First-principles data

Crystal, Space group, Method, Largest atomic magnetic moment [μB], Magnetic polarization J [T], Energy of the lowest non-ferromagnetic order relative to the ferromagnetic state [meV per magnetic atom]
Cr(BF4)F, C2/c, r2SCAN+rVV10, 3.07, 0.53, 0.0